[rev-vdW-DF2] one Pt atom on free-standing monolayer 1H-TaS2 with one Ta vacancy, where it lands: Bader charge of Pt = 0.07 e, Hirshfeld spin population of Pt, N↑ − N↓ = 0.00 Bohr magnetons, net magnetic moment (spin) = 0 Bohr magnetons, shortest Pt-S distance = 2.38 angstrom, shortest Pt-Ta distance = 2.92 angstrom